Ru as a dilute alloying solute in rock salt vanadium(III) nitride was studied in r²SCAN (remark: it replaces V; with a chemical potential of -1.42 eV for the replaced atom), where its impurity solution energy relative to its pure element equals 2.66 eV.